Within r²SCAN, YMg4Al2 (Cmmm) is found to have an yttrium 4d density of states at the Fermi energy per eV per yttrium atom of 0.76 and an aluminum 3p density of states at the Fermi energy per eV per aluminum atom of 0.36.
Within r²SCAN+U, La2NiGaO6 (C2/m) is found to have a ΔEf of -2.74 eV atom⁻¹.
Y₃RuRh₂ (P4/mmm) was studied in r²SCAN, where its electric field gradient (EFG) Vzz at ruthenium nuclei equals 2.48 ×10²¹ V/m², its EFG asymmetry parameter η at the Ru site equals 0.00, its magnitude of the Ru quadrupole coupling constant equals 27.6 MHz, its highest nuclear quadrupole resonance frequency of ruthenium equals 8.29 MHz, its electric field gradient (EFG) Vzz at rhodium nuclei equals -1.35 ×10²¹ V/m² and its EFG asymmetry parameter η at the Rh site equals 0.00.
C12H14ClN5O4 (P-1) was studied in r²SCAN+rVV10 shifted to the HSE06 gap, where its n at 589 nm along the indicatrix axis 44° from the crystallographic c axis equals 1.55, its index of refraction at 34° to the b-axis for a wavelength of 589 nm equals 1.83 and its index of refraction at 589 nm along a principal axis tilted 38° from a equals 1.94.